MeCHO adsorbed on dried amorphous SiO2, with strained, exposed Si and 1.4 free OH per nm², not dissociated, surface concentration 0.69E14 cm-2
functional: r2SCAN+rVV10
remark: one small patch, and a learned potential made the glass; the surface is metastable, as it has a lower form; at best metastable, as a reacted form is lower in r2SCAN+rVV10
shortest O-Si bond length between adsorbate and surface: 1.84 angstrom
largest adsorption-induced change in C-O bond length: 0.035 angstrom
largest C-C bond length change upon adsorption: -0.034 angstrom
largest adsorption-induced change in C-H bond length: 0.017 angstrom

(CH3)3CNH2 adsorbed on Ru(0001)
functional: rev-vdW-DF2
change in zero-point energy upon adsorption: 0.02 eV
net Bader charge of the adsorbate: 0.12 e
work-function difference between the surface with and without the adsorbate, one adsorbate per 1.02 nm²: -1.30 eV
top harmonic vibrational frequency of the adsorbed species: 3332 1/cm

low-density amorphous InGaZnO₄ (5.53 g/cm³), In atom (bonded to 5 O and 1 H; to 5 O without the defect; 2.02 Å from the defect) at interstitial H (charge -1; as H on metal; nearest metals In at 1.9 Å, In at 2.0 Å, Zn at 2.2 Å, Ga at 3.2 Å and Zn at 3.3 Å)
functional: HSE06 on r2SCAN geometries
remark: such values missed their lab check, which had only other elements; a learned potential made the glass; usually not the lowest form at this charge
quadrupole coupling constant C_Q of ¹¹⁵In: -174 MHz

wurtzite AlN containing 16.7 at.% lutetium relative to total cations, uniform switching path through layered-hexagonal, (0001) film, ε_biax = +1%, one quasirandom Al₄₀Lu₈N₄₈ cell
functional: PBEsol
remark: the same calculation in r2SCAN+rVV10 missed its lab check; real films switch at far lower fields
intrinsic coercive field for forward switching, from the steepest slope of the energy path: 25.4 MV/cm
Ec,int from the path's maximum slope, backward direction: 25.4 MV/cm

hydrogen-terminated germanium (100)-(2×1) with one hydrogen atom at each end of every dimer, band of the Ge-H stretch of GeH bonded to three Ge (2 modes per cell) at the reacting site after the step Ge-H* + MoO2Cl2 → Ge-MoO2Cl* + HCl, 1.3 nm² supercell
functional: PBEsol
remark: not checked against measurements; the product may have lower forms; rough, from few k-points
sum of the two in-plane components of the infrared intensity per cell: 95 km/mol

bare tetragonal SrTiO3(001), SrO-ended, etch step CH2F2(g) → CH2F (on 1 O and 1 Sr) + F (on 2 Sr) (CH2F2 breaking its C-F bond), 1.21 nm² cell
functional: transition-state theory on HSE06-D3(BJ)//r2SCAN+rVV10
remark: not checked against measurements
log10 of the rate per vacant site in s⁻¹ for barrier crossing from the gas phase, 1 Torr and 25 °C: -25.9
log10 of the rate per vacant site in s⁻¹ for barrier crossing from the gas phase, 1 Torr and 250 °C: -14.0
log10 of the rate per vacant site in s⁻¹ for barrier crossing from the gas phase, 1 Torr and 600 °C: -7.4
log10 of the rate constant (s⁻¹) from the adsorbed state at 25 °C: -23.4
log10 of the rate constant (s⁻¹) from the adsorbed state at 250 °C: -8.1
log10 of the rate constant (s⁻¹) from the adsorbed state at 600 °C: 0.2

zinc-blende Si₀.₅Ge₀.₅, interstitial Zn atom, an ordered alloy, charge 0, atom: Si with 4 Ge at 2.41 to 2.46 Å and 1 Zn at 2.47 Å, 2.5 Å from the defect
functional: HSE06 ΔSCF on r2SCAN geometries
remark: such values missed their lab check; one k-point can split like atoms by about 0.3 eV; the frozen core may make Si's shifts 10 to 20% too large
EB(Si 2p) − EB(Si 2p, perfect crystal): 0.13 eV

AlCpCl2 adsorbed on Al-terminated RuAl(100)
functional: optB88-vdW//rev-vdW-DF2
remark: the same calculation in rev-vdW-DF2 missed its lab check on binding energies
ΔG_ads (harmonic approximation, 200 °C, 10 Pa): -1.21 eV
ΔG_ads (harmonic approximation, 300 °C, 10 Pa): -0.93 eV
ΔG_ads (harmonic approximation, 400 °C, 10 Pa): -0.65 eV

Cu₂O(100) surface bearing 5.6 bridging OH groups per nm², representing the native oxide of copper, butanal adsorbed, 1.43 nm² surface unit cell
functional: transition-state theory on rev-vdW-DF2//r2SCAN+rVV10
remark: not checked against measurements
Arrhenius activation energy Ea,des for desorption of the intact molecule, T = 250 °C: 0.52 eV
150 °C rate constant for desorption as the intact molecule, as log10(k/s⁻¹): 10.6
250 °C rate constant for desorption as the intact molecule, as log10(k/s⁻¹): 11.8
350 °C rate constant for desorption as the intact molecule, as log10(k/s⁻¹): 12.6
450 °C rate constant for desorption as the intact molecule, as log10(k/s⁻¹): 13.1

a free-standing (001) film of 6 cation layers cut from polar orthorhombic (Pca21) Hf0.5Zr0.5O2, polar axis c, Hf and Zr in alternate planes, with 1 × (O replaced by N on the positive face and O replaced by F on the negative face) per 26 Å² cell
functional: LDA on r2SCAN+rVV10 geometries
remark: not checked against measurements; rough, as the bare film leaves this phase
energy change from the bare film (per pair of charges put on the faces, taking up HF and NH3 and giving off H2O, negative if favorable): 1.504 eV

one Co atom on free-standing monolayer 1H-WS2 with two neighbouring S vacancies in the upper face, where it lands from above
functional: r2SCAN+rVV10
remark: this method missed its lab check
out-of-plane position relative to the sheet centre plane: 1.73 angstrom

diamond cubic Si (Fd-3m), Al on Si's site next to C on Si's site, charge -1, atom: C with 3 Si at 1.97 Å and 1 Al at 2.09 Å, part of the defect
functional: HSE06 ΔSCF on r2SCAN geometries
remark: such values missed their lab check; one k-point can split like atoms by about 0.3 eV
C 1s core-level shift with respect to C_Si in the 0 charge state: -0.92 eV

F-doped silicon oxide (SiOF) with 7 at.% F (amorphous Si₃₆F₈O₆₈ model), one HF molecule
functional: r2SCAN+rVV10
remark: not checked against measurements; the glass is a bond-switching model
E_sol (most stable site, vs. free gas, < 0 if bound, median of 5 cells): -0.49 eV
median of the minimum-energy-site solution energies of 5 cells (ZPVE included, free gas as reference, negative means bound): -0.41 eV

tetragonal rutile SnO₂, interstitial F atom
functional: r2SCAN with HSE06 band edges
remark: a lower state may be missing; a further charge may be stable
lowest thermodynamically stable charge state: -1 e

Al(CH₂CHCH₂)(CH₃)₂(ads) → Al(CH₃)₂(ads) + CH₂CHCH₂(ads) on mixed-terminated (Al/Ni) NiAl(110)
functional: rev-vdW-DF2
remark: the saddle has no imaginary mode on a rigid slab
Al–C distance in the transition state, breaking bond: 2.34 angstrom
net adsorbate charge at the transition state from Bader analysis: -0.11 e
ΔZPE‡ (forward): -0.01 eV

anatase TiO₂, Bi on the Ti site, charge +1, atom: Ti with 6 O at 1.92 to 2.00 Å, 4.9 Å from the defect
functional: r2SCAN ΔSCF
remark: such values missed their lab check, which had only other elements
EB(Ti 2p) − EB(Ti 2p, perfect crystal): 0.08 eV
initial-state Ti 2p binding-energy shift with respect to the pristine crystal: 0.08 eV
final-state term of the Ti 2p CLS (referenced to the defect-free bulk): 0.00 eV